First-principles data

When FeCo2Ni [P4/mmm] (uniaxial strain ∥ [100]: -2%) is calculated with DFT-PBE, the net magnetization is 1.53 μ_B/atom.

We ran DFT-PBE on VPtTe4 [P2/m] (external pressure of 8 GPa) and found that its net magnetization is 0.28 μ_B/atom.

When Fe5Co2Pt2Ni [P4/mmm] (uniaxial strain ∥ [110]: +2%) is calculated with DFT-r2SCAN, the net magnetization is 1.98 μ_B/atom.

We ran DFT-PBE on La2RuAlO6 [I4/m] (+1.5% biaxial strain in the (001) plane, other dimensions held) and found that its net magnetization is 0.10 μ_B/atom.

We ran LDA+U on Cr2OTeCl2 [Pmm2] and found that its net magnetization is 1.10 μ_B/atom.

When an isolated sheet of CrSe2 (with the lattice vectors of VSe2) is calculated with DFT (LDA), the net magnetization is 0.00 μ_B/atom.

When WVS2Se2 [P3m1] (with the lattice vectors of WMoS2Se2) is calculated with rev-vdW-DF2, the net magnetization is 0.13 μ_B/atom.

We ran DFT-PBEsol on FeAlF5 [Immm] (uniaxial strain ∥ [010]: +1.5%) and found that its net magnetization is 0.57 μ_B/atom.